Q: What does r2SCAN+rVV10 give for a (1-11) slab of (C2H6)(CH4)(HCl)2(PCl2F) [P1]?
A: The γ_surf is 0.08 J m⁻².